First-principles data

With DFT-r2SCAN, we obtain for Ti substituting for Ni at the Σ3 (111)[1-10] symmetric tilt boundary in fluorite NiSi2 (replacing Ni at the grain-boundary plane, solute density 1/0.88 nm⁻²) (remark: not checked against measurements; it has split into two defects; the solute relaxes over 1 Å off that site) a segregation energy from its most stable form, off the lattice sites beside an empty Ni site, in bulk NiSi2 (negative if bound) of -1.75 eV.